Computed values

At the r2SCAN meta-GGA level, Sc4Ti3N5 (space group P63/mmc) shows a shear modulus of 124 GPa and a Young's modulus of 305 GPa.

At the r2SCAN meta-GGA level, Al shows a shear modulus of 43 GPa and a Young's modulus of 113 GPa. Experimentally, it has a shear modulus of 25 GPa (fcc, 298 K) and a Young's modulus of 71 GPa (face-centered cubic).

According to r2SCAN meta-GGA, a rhombohedral Mg2Ni3Pt(01-15) slab (space group R-3m) has a surface energy of 1.80 J/m2.

According to r2SCAN meta-GGA, the (0001) surface of Zn8Sc6Ti6N9 (space group P-3) has a surface energy of 0.83 J/m2.

At the r2SCAN meta-GGA level, hexagonal FeCo6Ni (space group P-6m2) shows a magnetic moment of 1.76 μB/atom.

According to r2SCAN meta-GGA, a hexagonal Ta2PtC(10-10) slab (space group P6_3/mmc) has a surface energy of 2.09 J/m2.

At the r2SCAN meta-GGA level, Ti6N7 (space group P-3m1) shows a volume of 9.5 Å³/atom.

At the the study of adsorption in HSE06 (starting from r2SCAN's structures) level, an orthorhombic CaCu2O4(100) slab (space group Pbcm) (slab: large) shows an adsorption energy of OH by HSE06 of 2.07 eV.

According to r2SCAN meta-GGA, an orthorhombic Rh3In6Te(331) slab (space group Fmm2) has a surface energy of 1.04 J/m2.

At the r2SCAN+U level, a trigonal BaMnO2(02-21) slab (space group P3_121) shows a surface energy of 0.91 J/m2.

According to r2SCAN meta-GGA, rhombohedral SrScZr2N4 (space group R-3m) has a bulk modulus of 195 GPa.

At the r2SCAN meta-GGA level, orthorhombic ScRh5 (space group Cmmm) shows a density of 10.69 g/cm³, an energy above competing phases of 58 meV/atom, a cohesive energy of 5.61 eV/atom and a states at Fermi level of 1.11 per eV per atom.